Computed values

| crystal | space group | system | theory | remark | nuclear quadrupole coupling constant CQ of ⁴⁷Ti [MHz] | asymmetry parameter η |
|---|---|---|---|---|---|---|
| 4H-SiC | P63mc | Mg on Si's site next to Ti on Si's site, 4H polytype, charge 0, spin 1, on the quasi-cubic site of Si and the quasi-cubic site of Si, about C1 symmetry, nucleus: Ti with 4 C at 1.91 to 2.03 Å, part of the defect, 4.98 Å from the atom with the most spin | HSE | not checked against measurements; the ground state is unsure; the sign means little, as η is near 1 | -18.1 | 0.97 |